{"compound": "Y2ZrN3", "space_group": "P-3m1", "method": "r2SCAN+SOC", "remark": "doubtful: it includes the strain energy of another functional's geometry", "formation energy [eV/atom]": -1.98}
{"compound": "tetragonal LaZnAl2Si", "space_group": "I4mm, tetragonal", "method": "HSE", "density of states within about 0.4 eV of the Fermi level [states/eV per atom]": 0.383}